First-principles data

DFT (LDA) run on Se2Zr3 (space group #139), under 1.5 GPa finished: electronic density of states near the Fermi level (within about 0.2 eV) = 0.461 states/eV per atom
DFT (LDA) run on SnSrZn (space group #187), in the unit cell of SrAgSn finished: electronic density of states near the Fermi level (within about 0.2 eV) = 0.516 states/eV per atom
SOGGA run on Hf2OsSi2 (space group #12) finished: electronic density of states near the Fermi level (within about 0.2 eV) = 0.382 states/eV per atom
DFT (r2SCAN) run on Ge3SiTaW (space group #5), in the unit cell of WHfSiGe3 finished: electronic density of states near the Fermi level (within about 0.2 eV) = 0.420 states/eV per atom
DFT (r2SCAN) run on NiSc3Zn2 (space group #164), under 12 GPa finished: electronic density of states near the Fermi level (within about 0.2 eV) = 0.598 states/eV per atom
r2SCAN+SOC run on Al4Pd5Y (space group #123), in the unit cell of ScPd5Al4 (remark: doubtful) finished: electronic density of states near the Fermi level (within about 0.2 eV) = 0.353 states/eV per atom
DFT (LDA) run on Al2CoCuRu (space group #99), sheared by +5.4% between the [001] and [100] axes finished: electronic density of states near the Fermi level (within about 0.2 eV) = 0.707 states/eV per atom
hybrid DFT (HSE06) run on Ca2InBi5 (space group I4/mmm) finished: electronic density of states near the Fermi level (within about 0.2 eV) = 0.464 states/eV per atom
DFT (LDA) run on lanthanum diphosphide (LaP2) (space group #225) finished: electronic density of states near the Fermi level (within about 0.2 eV) = 1.076 states/eV per atom, mean Fermi speed = 5.239 10⁵ m/s
vdW-DF3-opt1 run on C2HfNb3P2 (space group #156), in the unit cell of TiNb3C2P2 finished: electronic density of states near the Fermi level (within about 0.2 eV) = 0.237 states/eV per atom
HSE06+D3(BJ) run on Ge3TeS3Se2 (space group P3m1) finished: electronic density of states near the Fermi level (within about 0.2 eV) = 0.241 states/eV per atom
optPBE-vdW run on delta′-niobium nitride (space group #194), +3% strain along the [11-20] axis, no transverse cell relaxation finished: electronic density of states near the Fermi level (within about 0.2 eV) = 0.222 states/eV per atom, mean Fermi speed = 4.290 10⁵ m/s, strain energy = 15.89 meV per atom, σ (uniaxial, tension positive) = 15.53 GPa
DFT (LDA) run on CdGaIrNi (space group #216) finished: electronic density of states near the Fermi level (within about 0.2 eV) = 0.486 states/eV per atom, mean Fermi speed = 5.181 10⁵ m/s, C11 = 186.1 GPa, C12 = 207.4 GPa, C44 = 40.02 GPa
DFT (PBEsol) run on BaSrSnBiO6 (space group F-43m) finished: electronic density of states near the Fermi level (within about 0.2 eV) = 0.108 states/eV per atom
DFT (r2SCAN) run on Ni2CoAl3 (space group Cmmm) finished: electronic density of states near the Fermi level (within about 0.2 eV) = 0.548 states/eV per atom
r2SCAN+rVV10 run on CoHg3Ti4 (space group #123), in the unit cell of Ti4CoZn3 finished: electronic density of states near the Fermi level (within about 0.2 eV) = 1.081 states/eV per atom
PBEsol+SOC run on CoRuSi (space group #129), +3% isotropic strain within the (001) plane finished: electronic density of states near the Fermi level (within about 0.2 eV) = 1.077 states/eV per atom, largest local spin magnetic moment μ_spin = 0.556 μB, maximum absolute m_orb over all atomic sites = 0.024 μB
HSE03 run on Ga3Ti (space group #221), in the unit cell of TiAl3 finished: electronic density of states near the Fermi level (within about 0.2 eV) = 0.511 states/eV per atom, mean Fermi speed = 5.913 10⁵ m/s
DFT (r2SCAN) run on Nb7Sn (space group #139) finished: electronic density of states near the Fermi level (within about 0.2 eV) = 1.136 states/eV per atom, isotropic shear modulus μ (Hill approximation) = 43.05 GPa, VRH-averaged elastic modulus E = 119.0 GPa, C11 = 237.5 GPa, C12 = 129.1 GPa, C13 = 137.0 GPa
SCAN run on Al4NiRu3 (space group #65) finished: electronic density of states near the Fermi level (within about 0.2 eV) = 0.482 states/eV per atom
DFT (r2SCAN) run on Ba2InLi6 (space group #164), +3% strain along the [0001] axis, no transverse cell relaxation (remark: doubtful: the k-mesh, or the interpolation on it, may be too coarse) finished: electronic density of states near the Fermi level (within about 0.2 eV) = 0.506 states/eV per atom
AM05 run on Ag3CoSc4 (space group #123), +3.6% strain along the [001] axis, no transverse cell relaxation finished: electronic density of states near the Fermi level (within about 0.2 eV) = 0.944 states/eV per atom, largest local spin magnetic moment μ_spin = 0.001 μB
HSE12 run on δ-Al3Ni2, sheared by +2.25% between the [1-100] and [0001] axes finished: electronic density of states near the Fermi level (within about 0.2 eV) = 0.186 states/eV per atom
vdW-DF3-opt1 run on Sc3FeSn (space group Pm-3m) finished: electronic density of states near the Fermi level (within about 0.2 eV) = 0.730 states/eV per atom